formula; space group; theory; remark; energy of mixing from SnPtTe4 and SnPtS4 in the C2/m structure [meV/atom]
PtSnTe2S2; P-1; OFR2; doubtful: it includes the strain energy of another functional's geometry; 44.55